Simulation summary

crystal & space group & theory & result \\
\hline
SbO(BF4) & P21 & HSE & theoretical min. direct gap 5.77 eV \\
BiNaO2 & C2/c & r²SCAN & D_calc 7.09 g/cm³; ΔE vs. competing phases -19 meV per atom; atomisation energy per atom 3.73 eV per atom \\
LaMgNiN3 & P4mm & r²SCAN & D_calc 4.19 g/cm³; ΔE vs. competing phases 107 meV per atom; atomisation energy per atom 4.78 eV per atom; total density of states (TDOS) at E_F 0.25 per eV per atom \\
Ag5SbPON & P1 & r²SCAN+rVV10 & net magnetic moment μ 0.00 Bohr magnetons per atom \\